We ran DFT-r2SCAN on rhombohedral Ti3Co4Zn (#166) and found that its near-Fermi-level density of states (DOS, window half-width ≈ 0.4 eV) is 0.410 states/eV per atom, its spin polarisation in the vicinity of the Fermi level is 59.29 % and its largest on-site spin moment is 1.136 Bohr magnetons.

When Ag on the Ru site (Ag_Ru) in tetragonal RuZnSn4 (#140) (substituted fraction x = 1/4) is calculated with DFT-HSE06, the near-Fermi-level density of states (DOS, window half-width ≈ 0.4 eV) is 0.353 states/eV per atom.

When a neutral vacancy on the Pd sublattice (V_Pd) in tetragonal Fe4Pt3Pd (#123) (32-atom supercell) is calculated with DFT-r2SCAN, the near-Fermi-level density of states (DOS, window half-width ≈ 0.4 eV) is 0.621 states/eV per atom, the spin polarisation in the vicinity of the Fermi level is -54.74 %, the total spin magnetic moment of the cell is 55.56 Bohr magnetons and the largest on-site spin moment is 3.198 Bohr magnetons.

When a neutral Ag-on-In antisite (Ag_In) in orthorhombic SrAg2InGa (#44) (25-atom supercell) is calculated with DFT-PBEsol, the near-Fermi-level density of states (DOS, window half-width ≈ 0.4 eV) is 0.480 states/eV per atom.